Simulation summary

ωB97M-V/C-PCM//B3LYP-D4 run on aqueous-phase Si-N cleavage by HF + H3PO4 in Si(NH2)3-N(SiH3)2 (SiN cluster model), 3 extra explicit H2O, [preassociated etchant] = 1 M, associative mechanism (remark: this method missed its lab check) finished: ΔGRC relative to isolated reactants (T = 25 °C) = 13.7 kJ mol⁻¹, G_rel of the 1st TS (forming Si–F bond, 25 °C, zero at separated reactants) = 14.5 kJ mol⁻¹, free-energy difference at 25 °C (first intermediate, an adduct, minus separated reactants) = -34.0 kJ mol⁻¹, Gibbs free energy change from the separated reactants to the second intermediate, an adduct, at 25 °C = -56.4 kJ mol⁻¹, Gibbs free energy of the third transition state (Si–O bond formation with 2 H transfers) relative to the separated reactants at 25 °C = -17.6 kJ mol⁻¹, Gibbs free energy change for forming the third intermediate (adduct) from the isolated reactants at 25 °C = -118.4 kJ mol⁻¹
LC-ωPBE-D3(BJ)/SMD//B3LYP-D4 run on aqueous-phase rupture of the Si–O linkage by H3PO4 in gallium silicate modeled as the cluster Si(OH)3-OGa(OH)2(H2O), microsolvated by 3 extra waters, 1 mol/L etchant, associative route (remark: this method missed its lab check; includes the metal's uptake of water; the metal may hold too few waters; forms with a further bridge, which can be much lower, were left out) finished: ΔGRC relative to isolated reactants (T = 25 °C) = -16.2 kJ mol⁻¹, ΔG(separated reactants → TS1) for Si-O formation with 2 H transfers at 25 °C = 39.6 kJ mol⁻¹, ΔG(separated reactants → intermediate adduct) at 25 °C = 25.9 kJ mol⁻¹, G(product complex) − G(separated reactants) at 25 °C = -6.7 kJ mol⁻¹
ωB97M-V/SMD//B3LYP-D4 run on aqueous Ga–As oxidation reaction between H2O2 and the Ga(OH)2(H2O)–AsH2 molecular cluster model of GaAs, 1 further explicit water, etchant at 1 mol/L, multistep oxidation (remark: this method missed its lab check; includes the metal's uptake of water; the metal may hold too few waters) finished: ΔGRC relative to isolated reactants (T = 25 °C) = 7.7 kJ mol⁻¹, Gibbs energy of the intermediate relative to the separated reactants (with the bond whole and no new group other than water on the metal after the oxidant has split, 25 °C) = -273.8 kJ/mol, G(product complex) − G(separated reactants) at 25 °C = -310.6 kJ mol⁻¹
LC-ωPBE-D3(BJ)/SMD//B3LYP-D4 run on reaction of the F⁻ anion with the silicon nitride model compound Si(NHSiH3)F2-NHSiH3 to break the Si–N bond under aqueous conditions, microsolvated by 3 extra waters, 1 mol/L etchant, associative route (remark: this method missed its lab check) finished: ΔGRC relative to isolated reactants (T = 25 °C) = 30.1 kJ mol⁻¹, Gibbs free energy difference ΔG at 25 °C of transition state 1 (Si-O formation accompanied by H transfer) with respect to the sum of the isolated reactants = 60.7 kJ mol⁻¹, free-energy difference at 25 °C (first intermediate, an adduct, minus separated reactants) = 24.8 kJ mol⁻¹, free energy of the second transition state (2 hydrogen transfers) with respect to the isolated reactants at 25 °C = 47.2 kJ mol⁻¹, Gibbs free energy change from the separated reactants to the second intermediate, an adduct, at 25 °C = 13.7 kJ mol⁻¹, ΔG‡ for Si-F bond formation via TS3 measured from the separated reactants at 25 °C = 53.0 kJ mol⁻¹
ωB97M-V/SMD//B3LYP-D4 run on the aqueous cleavage of the B-O bond of B(OH)2-OSi(OH)3 (a cluster model of borosilicate glass) by water (helped by HF), 3 further explicit waters, etchant at 1 mol/L, associative path (remark: this method missed its lab check) finished: ΔGRC relative to isolated reactants (T = 25 °C) = 19.5 kJ mol⁻¹, G_rel of the 1st TS (forming B–O bond, 25 °C, zero at separated reactants) = 54.0 kJ mol⁻¹, ΔG(separated reactants → intermediate adduct) at 25 °C = 45.3 kJ mol⁻¹, ΔG(TS2, B–O cleavage + 3 H transfers) vs. separated reactants at 25 °C = 55.9 kJ mol⁻¹, G(product complex) − G(separated reactants) at 25 °C = 22.4 kJ mol⁻¹
ωB97M-V/SMD//B3LYP-D4 run on NH3-assisted hydrolysis of the Zr–O bond in the ZrO2 cluster model Zr(OH)3-OZr(OH)3 in aqueous solution, 3 extra explicit H2O, [etchant] = 1 M, hydrolysis pathway (remark: this method missed its lab check; includes the metal's uptake of water; the metal may hold too few waters; forms with a further bridge, which can be much lower, were left out) finished: ΔGRC relative to isolated reactants (T = 25 °C) = -64.8 kJ mol⁻¹, G(product complex) − G(separated reactants) at 25 °C = -15.7 kJ mol⁻¹
ωB97M-V/C-PCM//B3LYP-D4 run on HF2⁻-mediated Si–N bond breaking in the Si(OH)3-NH2 cluster model of silicon nitride in water, microsolvated by 3 extra waters, 1 mol/L etchant, associative route (remark: this method missed its lab check) finished: ΔGRC relative to isolated reactants (T = 25 °C) = 12.1 kJ mol⁻¹, G_rel of the 1st TS (forming Si–F bond, 25 °C, zero at separated reactants) = 37.9 kJ mol⁻¹, ΔG(separated reactants → intermediate adduct) at 25 °C = -26.2 kJ mol⁻¹, Gibbs energy of the Si–N cleavage transition state (TS2) at 25 °C measured from the reactants at infinite separation = -17.2 kJ mol⁻¹, G(product complex) − G(separated reactants) at 25 °C = -45.1 kJ mol⁻¹
r2SCAN-D4/SMD//B3LYP-D4 run on aqueous cleavage of the B-O bond of [B(OH)F2-OSiH3]⁻ (a cluster model of borosilicate glass) by HF, 3 extra explicit H2O, [etchant] = 1 M, dissociative mechanism (remark: this method missed its lab check) finished: ΔGRC relative to isolated reactants (T = 25 °C) = 9.0 kJ mol⁻¹, Gibbs energy of the first transition state relative to the separated reactants (B-O breaks and H transfer, 25 °C) = 60.8 kJ/mol, ΔG of INT relative to isolated reactants at 25 °C (bond broken, vacated site empty) = 55.6 kJ mol⁻¹, G(product complex) − G(separated reactants) at 25 °C = -2.6 kJ mol⁻¹